Computed values

zinc-blende boron nitride, C substituting for N next to S substituting for N, charge 0, Cs symmetry / r²SCAN / ⟨d(C–B)⟩ over 4 B neighbors of the defect C: 1.550 angstrom / total spin magnetic moment: 0 Bohr magnetons